{"compound": "YCl₂(NiPr₂) → YCl₂ + NiPr₂ (gas phase)", "method": "PBE0-D3(BJ)//ωB97X-D3(BJ)", "remark": "not checked against measurements", "0 K bond dissociation energy [eV]": 3.80}
{"compound": "aluminum nitride (AlN)", "system": "H interstitial defect neighboring substitutional Zr on the Al site, charge -1, spin 1/2, about Cs symmetry, nucleus: N with 3 Al at 1.84 to 1.85 Å and 1 Zr at 2.20 Å, 2.2 Å from the atom with the most spin", "method": "r2SCAN on HSE06 geometries", "remark": "in a test radical the isotropic part was over 25% off the all-electron value", "isotropic part of the nitrogen-14 hyperfine tensor [MHz]": 0.56, "axial part b of the ¹⁴N hyperfine interaction (A∥ = a_iso + 2b) [MHz]": 1.37}